Calculated properties

We ran r2SCAN+rVV10 on InTlFr₂Cl₆ (Fm-3m) and found that its minimum In–Cl interatomic distance is 2.52 Å, its minimum Tl–Cl interatomic distance is 2.99 Å and its minimum Fr–Cl interatomic distance is 3.90 Å.